Calculated properties

The (100) surface of Au2Zn3 (Fdd2) (6.9 Å film) was studied in hybrid DFT (HSE06), where its E_vac − EF equals 4.6 eV.

Within PBEsol+DMFT, a slab model of the (110) surface of IrRh4 (roughly 8 Å in thickness, corresponding to a {210} face of the cubic parent) is found to have a maximum long-time d-shell magnetic moment in the paramagnetic phase of 0.209 μ_B, a max. d-shell μ_inst of 1.321 μ_B and a quasiparticle mass renormalisation of 1.209.

The (100) facet of SrZn2InGa (I4mm, #107) (8.8 Å thick) was studied in DFT (r2SCAN), where its E_vac − EF equals 3.6 eV.

Within DFT (r2SCAN), W substituting for Nb (next to 3 S and 3 Se) in Li2Nb2Se3S (P3m1) (1 in 8) is found to have a substitution energy of 3.1 eV.

Within r²SCAN+rVV10, V_W[0] (next to 3 S and 3 Se) in W2SSeTe2 (P3m1, #156) (24-atom simulation cell, with respect to the elemental phases) is found to have a formation energy E_f of 5.0 eV.

Mg2MnCdS2Te2 (Cm) was studied in hybrid DFT (HSE06), where its calculated energy band gap equals 2.3 eV.

Ag_Pt in Hf6PtSn (Pm-3, #200) (1 out of 4) was studied in DFT (PBEsol), where its electronic DOS in a window of about ±0.4 eV centered on the Fermi energy equals 0.911 states/eV per atom.

Within DFT (r2SCAN), V_Au[0] in Ta3Nb2Au (P4/mmm, #123) (24-atom supercell) is found to have an average outward breathing displacement of the defect's nearest neighbours of -0.052 Å and a largest host-atom relaxation distance of 0.102 Å.

Within DFT (r2SCAN), Ga_Ti in Ti3Sn (Pm-3m, #221) (1 out of 24) is found to have a substitution energy of -0.3 eV.

Within DFT (r2SCAN), V_Pt[0] in MgPtNiAl (F-43m, #216) (32-atom simulation cell, with respect to the elemental phases) is found to have a formation energy E_f of 2.0 eV.

Sc_Ta (next to 3 S and 3 Se) in Hf2Ta2SSe7 (P3m1, #156) (1 out of 6) was studied in DFT (r2SCAN) (remark: doubtful: it includes the strain energy of another functional's geometry), where its substitution energy equals -2.8 eV.

Within SevenNet-0 (machine-learned potential), Cs2SrGe2Se4 (C2/m, #12) is found to have an atomic volume of 35 Å3/atom.

Ga_Sn in RbSn2Cl5 (I4/mcm, #140) (x_Ga = 25%) was studied in hybrid DFT (HSE06), where its calculated E_LUMO − E_HOMO equals 1.803 eV, its net μ_spin per cell equals 1 μ_B and its largest on-site spin moment equals 0.411 μ_B.

corundum-type Ti2O3 (R-3c, #167) was studied in DFT (PBEsol), where its electronic DOS in a window of about ±0.4 eV centered on the Fermi energy equals 0.581 states/eV per atom.

Within PET-OMat-S (machine-learned potential), Fe substituting for Ni (next to 11 Ni and 1 Ta) in TaNi8 (I4/mmm) (1 in 24) is found to have a substitution energy of 0.1 eV.

Within HISS, V_K[0] in elpasolite-type K2LiFeF6 (Fm-3m, #225) (30-atom supercell) (remark: doubtful: the run may have ended in a false, metastable or unconverged electronic or spin state) is found to have a calculated maximum bandgap in the neighbourhood of the Fermi energy of 4.376 eV, a calculated E_LUMO − E_HOMO of 0.000 eV and a largest on-site spin moment of 4.307 μ_B.

Within DFT (PBEsol), the (10-10) facet of SrPd2Al (P63/mmc, #194) (7.5 Å thick) is found to have a surface energy of 1.3 J/m^2.

The (11-20) facet of HfCu2 (P6/mmm, #191) (6.3 Å thick) was studied in optB88-vdW, where its E_vac − EF equals 4.6 eV.

Within TM, Hf3In4 (P4/mbm, #127) is found to have an electronic DOS in a window of about ±0.4 eV centered on the Fermi energy of 0.678 states/eV per atom.

Within DFT-LDA, CuGaAl (P4/nmm, #129) is found to have an electronic DOS in a window of about ±0.4 eV centered on the Fermi energy of 0.281 states/eV per atom.

MnPdNi2 (P4/mmm, #123) was studied in DFT (r2SCAN), where its electronic DOS in a window of about ±0.4 eV centered on the Fermi energy equals 0.646 states/eV per atom, its spin polarization near the Fermi level equals -43.40 % and its largest on-site spin moment equals 3.865 μ_B.

The (110) surface of MgYAu2 (P4/mmm) (4.8 Å film) was studied in MS0, where its E_vac − EF equals 3.5 eV.

Se_Te in SrTeO3 (P21/c, #14) (1 out of 8) was studied in DFT (PBEsol), where its substitution energy equals 0.2 eV.

The (110) facet of Ir5InGa4 (P4/mmm, #123) (8.5 Å thick) was studied in DFT-LDA, where its E_vac − EF equals 5.1 eV.

Ca_Sr (site 2 of 2) in Sr2ZnAl3 (Cm, #8) (1 out of 8) was studied in DFT (r2SCAN), where its electronic DOS in a window of about ±0.4 eV centered on the Fermi energy equals 0.402 states/eV per atom.

A neutral Al vacancy (next to 1 As and 3 P) in GaAl3P3As (Cm) (32-atom cell, from the pure elements) was studied in PET-OMat-S (machine-learned potential), where its formation energy E_f equals 4.8 eV.

Within v2-sregTM, the (010) surface of RbO2F2 (C2/m) (6.6 Å film) (remark: doubtful: the cells may differ in a second way, such as a distortion that only some of them made, so their differences needn't come from the stated change) is found to have an E_vac − EF of 5.7 eV.

Within mBEEF, wurtz-stannite Cu2ZnSiS4 is found to have a calculated maximum bandgap in the neighbourhood of the Fermi energy of 1.927 eV and a calculated E_LUMO − E_HOMO of 1.927 eV. In experiments on it, the optical gap is 3.25 eV (orthorhombic wurtz-stannite, optical band edge).

Within hybrid DFT (HSE06), V_Au[0] in BaCaAu2Sb2 (P-3m1, #164) (24-atom simulation cell, with respect to the elemental phases) (remark: doubtful: it includes the strain energy of another functional's geometry) is found to have a formation energy E_f of 0.8 eV.

Cu2ZnGeS2Se2 (Pmn21, #31) was studied in SevenNet-l3i5 (machine-learned potential), where its formation energy equals -0.4 eV atom⁻¹.

Within DFT (PBEsol), Er2RuAu3Sn2 (P-4m2, #115) (remark: doubtful: the cell and its end members may not have kept one structure) is found to have a ΔH_mix relative to ErAu2Sn (Fm-3m) and ErRu2Sn (Fm-3m) of 94.98 meV per atom.

V_Si[0] (site 13 of 14) in SnGeSi14 (Cm, #8) (48-atom supercell) was studied in mBEEF, where its calculated E_LUMO − E_HOMO equals 0.000 eV.